Simulation summary

Calculations on interstitial Cr diffusion in diamond (C) (path: the lowest for long-range travel, charge 0) with HSE (remark: a rival form or path lies close; the same calculation in r2SCAN missed its lab check) yield a migration volume (positive if pressure raises the barrier) of 0.8 Å3, a strain derivative of the migration barrier for biaxial strain in the (001) plane (tensile positive), minimum over orientations of -125 meV/%, a dE_m/dε for in-plane biaxial strain, (001) plane (ε > 0 in tension, max. over orientations) of 55 meV/%, a minimum strain derivative of the migration barrier over orientations, uniaxial stress along [110] (tensile strain positive) of -127 meV/% and a (∂E$_m$/∂ε)_max over orientations, uniaxial stress along [110], tension positive of 146 meV/%. Calculations on interstitial B diffusion in Ni in Fm$\bar{3}$m, No. 225 (path: the lowest for long-range travel) with RPBE (remark: this method missed its lab check) yield a migration volume (positive if pressure raises the barrier) of 2.1 Å3, a strain derivative of the migration barrier for biaxial strain in the (111) plane (tensile positive), minimum over orientations of -152 meV/%, a dE_m/dε for in-plane biaxial strain, (111) plane (ε > 0 in tension, max. over orientations) of 85 meV/%, a minimum strain derivative of the migration barrier over orientations, uniaxial stress along [100] (tensile strain positive) of -35 meV/% and a (∂E$_m$/∂ε)_max over orientations, uniaxial stress along [100], tension positive of 49 meV/%. Calculations on C migration by the vacancy mechanism in diamond cubic Si in Fd-3m (path: the lowest for long-range travel, on Si's site, paired with a vacancy of Si, charge -1) with r²SCAN (remark: a rival form or path lies close; this method missed its lab check) yield a migration volume (positive if pressure raises the barrier) of -7.0 Å3, a strain derivative of the migration barrier for biaxial strain in the (001) plane (tensile positive), minimum over orientations of -199 meV/%, a dE_m/dε for in-plane biaxial strain, (001) plane (ε > 0 in tension, max. over orientations) of 273 meV/%, a minimum strain derivative of the migration barrier over orientations, uniaxial stress along [110] (tensile strain positive) of -186 meV/% and a (∂E$_m$/∂ε)_max over orientations, uniaxial stress along [110], tension positive of 255 meV/%. Calculations on interstitial B diffusion in rhombohedral perovskite LaAlO$_3$ (path: the lowest for long-range travel within one plane, charge +3) with GGA-PBEsol (remark: rough, as the host's stress is far from linear; a rival form or path lies close; depends on the cell's size; not checked against measurements) yield a migration volume (positive if pressure raises the barrier) of 3.8 Å3, a rate of change of the diffusion barrier with equibiaxial tensile strain in the (001) plane of 193 meV/%, a minimum strain derivative of the migration barrier over orientations, uniaxial stress along [100] (tensile strain positive) of -102 meV/% and a (∂E$_m$/∂ε)_max over orientations, uniaxial stress along [100], tension positive of 199 meV/%.